A sheet of Sn4SSeTe2 was studied in DFT-HSE06 (remark: doubtful), where its electron affinity equals 3.6 eV.

A sheet of Bi3SbTe6 (+2% uniaxial strain along a shortest lattice vector) was studied in optB86b-vdW, where its electron affinity equals 4.8 eV.

A sheet of WMoO6 (-2% uniaxial strain in its plane, at right angles to a shortest lattice vector) was studied in HSE06@PBE (remark: doubtful), where its electron affinity equals 7.4 eV.

A freestanding sheet of Bi1 Cl4 K1 was studied in HSE06@PBE, where its electron affinity equals 4.4 eV.

Within SCAN, a freestanding sheet of Bi1 Cl1 Te1 (-0.8% uniaxial strain along a shortest lattice vector) (remark: doubtful) is found to have an electron affinity of 4.0 eV.

Within DFT-HSE06, a sheet of CuCl is found to have an electron affinity of 3.4 eV.

A freestanding sheet of Ag1 Bi1 Cl1 P1 (+1% biaxial strain in its plane) was studied in DFT-r2SCAN (remark: doubtful), where its electron affinity equals 3.4 eV.

A freestanding sheet of Bi1 Sb5 Se2 Te7 was studied in BLYP (remark: doubtful), where its electron affinity equals 4.2 eV.

Within DFT-PBE, a freestanding sheet of Mo1 S1 Se1 (+2% biaxial strain in its plane) (remark: doubtful) is found to have an electron affinity of 4.0 eV.

Within DFT-PBEsol, a sheet of MoS2 is found to have an electron affinity of 4.2 eV.

A freestanding sheet of ordered GeS₀.₂₅Se₀.₂₅Te₀.₅ was studied in HSE06@PBE, where its electron affinity equals 3.4 eV.

A freestanding sheet of Bi1 Ge2 Sb3 Te8 (+1.5% biaxial strain in its plane) was studied in DFT-r2SCAN (remark: doubtful), where its electron affinity equals 4.4 eV.